Simulation summary

BeSiAs2 (Amm2) by r2SCAN meta-GGA → arithmetic mean of the Voigt and Reuss shear moduli 60.33 GPa, E_VRH 144.9 GPa, ν (Hill average) 0.201, polycrystalline longitudinal elastic wave velocity vl 6.286 km/s, transverse acoustic velocity vT in polycrystalline form 3.847 km/s
GaAlAsSb (P3m1) by r2SCAN meta-GGA → arithmetic mean of the Voigt and Reuss shear moduli 35.70 GPa, E_VRH 89.53 GPa, elastic stiffness constant C11 109.1 GPa, elastic stiffness constant C12 39.50 GPa, elastic stiffness constant C13 27.32 GPa, elastic stiffness constant C33 140.5 GPa
Au2Sn3Pb (Pn-3m) by PET-OMat-S (machine-learned potential) → arithmetic mean of the Voigt and Reuss shear moduli 2.10 GPa, E_VRH 6.23 GPa, elastic stiffness constant C11 65.31 GPa, elastic stiffness constant C12 49.80 GPa, elastic stiffness constant C44 0.50 GPa, ν (Hill average) 0.481
Cd5SnS5Se (P3m1) by MACE-MPA-0 (machine-learned potential) → arithmetic mean of the Voigt and Reuss shear moduli 26.28 GPa, E_VRH 69.55 GPa, elastic stiffness constant C11 97.00 GPa, elastic stiffness constant C12 48.71 GPa, elastic stiffness constant C13 49.19 GPa, elastic stiffness constant C33 102.0 GPa
TaPd12 (Im-3) by PET-OMat-S (machine-learned potential) → arithmetic mean of the Voigt and Reuss shear moduli 37.32 GPa, E_VRH 103.7 GPa, elastic stiffness constant C11 231.6 GPa, elastic stiffness constant C12 118.6 GPa, elastic stiffness constant C44 28.10 GPa, ν (Hill average) 0.389
WMn2GaB4 (Pmmm) by PET-OMat-S (machine-learned potential) → arithmetic mean of the Voigt and Reuss shear moduli 107.4 GPa, E_VRH 275.9 GPa, ν (Hill average) 0.285, polycrystalline longitudinal elastic wave velocity vl 6.283 km/s, transverse acoustic velocity vT in polycrystalline form 3.447 km/s, θD from elastic constants 543.2 K
AgRu7 (Fm-3m) by N12 → arithmetic mean of the Voigt and Reuss shear moduli 163.4 GPa, E_VRH 412.5 GPa, elastic stiffness constant C11 450.5 GPa, elastic stiffness constant C12 208.0 GPa, elastic stiffness constant C44 199.6 GPa, ν (Hill average) 0.262
FePt3Co12 (P4/mmm) by MACE-MPA-0 (machine-learned potential) → arithmetic mean of the Voigt and Reuss shear moduli 102.3 GPa, E_VRH 262.4 GPa, elastic stiffness constant C11 297.1 GPa, elastic stiffness constant C12 151.7 GPa, elastic stiffness constant C13 157.7 GPa, elastic stiffness constant C33 280.9 GPa